Calculated properties

GGA-PBEsol run on tetragonal NiSi3P4 in I-42m, no. 121, biaxially strained by +0.75% in the (110) plane finished: εzz (z normal to the (110) plane) = -0.476 %
PET-OMAD-S (machine-learned potential) run on YSc2In2N5 in Cmcm finished: E_f = -1.08 eV per atom
GGA-PBE run on monoclinic GaAlSb2 in Cm, no. 8, Cm-ordered, unlike-pair fraction 56% finished: computed Eg = 0.38 eV
GGA-PBE run on cubic CuCo4AlSe8 in F-43m, no. 216, under uniaxial strain of -1.5% in the [111] direction finished: elastic strain energy = 1.617 meV per atom, axial stress under uniaxial loading (tensile positive) = -1.838 GPa
GGA-PBE run on rhombohedral Sr3CdIrO6 in R-3c, no. 167 finished: magnetic moment per atom = 0.09 μB/atom
SevenNet-l3i5 (machine-learned potential) run on TaNbP2 in Imm2, +1.5% biaxial strain in the (001) plane finished: mean atomic volume = 16.3 Å3/atom
TPSS run on GeBiSbS4 in R3m (remark: doubtful: it includes the strain energy of another functional's geometry) finished: E_f = -0.04 eV per atom
GGA-PBE run on rhombohedral CoTi2Al in R3m, no. 160 finished: mean atomic volume = 15.1 Å3/atom
r²SCAN+rVV10 run on orthorhombic Hf3ZrO8 in Pmm2, no. 25, biaxially strained by -1.5% in the (010) plane finished: mean atomic volume = 10.8 Å3/atom
PW91 run on HfPt2SSe5, nanosheet, εxx = +2%, other strain components zero, x ∥ shortest lattice vector (remark: doubtful) finished: electron affinity (EA) = 4.80 eV
PBE+D4 run on orthorhombic silver gallium telluride (AgGaTe2) in Ama2, no. 40 finished: DOS near EF (about ±0.4 eV) = 0.162 states/eV per atom
LDA run on tetragonal CuInAg in I4mm, no. 107 finished: DOS near EF (about ±0.2 eV) = 0.264 states/eV per atom
GGA-PBEsol run on PtSi5C5Sn in P3m1, +0.8% uniaxial strain along [1-100] finished: DOS near EF (about ±0.4 eV) = 0.124 states/eV per atom, elastic strain energy = 0.678 meV per atom, axial stress under uniaxial loading (tensile positive) = 2.282 GPa
PBEsol+D3(BJ) run on trigonal Ag2ZnSiSe4 in P-3m1, no. 164 finished: DOS near EF (about ±0.2 eV) = 0.414 states/eV per atom
LDA run on 2H-WSe2 in P63/mmc finished: minimum optical phonon frequency ω_min at the Γ point (imaginary modes negative) = 24.87 1/cm
rev-vdW-DF2 run on orthorhombic PbSnO2 in Pma2, no. 28 finished: computed min. direct gap = 1.862 eV
GGA-PBE run on tetragonal Ga4AlSb5 in I-4, no. 82 finished: a = 9.832 Å, c-axis lattice parameter = 6.217 Å, density = 5.055 g cm⁻³, average nearest-neighbor distance ⟨dNN⟩ = 2.691 Å
GGA-PBE run on tetragonal RuCoAl in I4mm, no. 107 finished: mean atomic volume = 12.8 Å3/atom
r²SCAN run on tetragonal KLi2BN2 in I4/mmm, no. 139, biaxially strained by +0.5% in the (110) plane finished: computed min. direct gap = 4.674 eV
rev-vdW-DF2 run on rhombohedral InGaN2 in R-3m, no. 166 finished: mean atomic volume = 11.4 Å3/atom
PET-OMat-S (machine-learned potential) run on GeSnC2 in R3m, +1.6% uniaxial strain along [0001] finished: elastic strain energy = 3.178 meV per atom, axial stress under uniaxial loading (tensile positive) = 4.271 GPa
GGA-PBEsol run on HgAl2Te4 in I-4, at 4 GPa finished: effective mass of electrons = 0.24 m0
PET-OMAD-S (machine-learned potential) run on Sn2STe in Pm, -1.5% biaxial strain in the (010) plane finished: average in-plane normal stress (+ tensile, − compressive) = -0.887 GPa
HSE06@PBE run on HCdOCl in P63mc finished: computed min. direct gap = 3.838 eV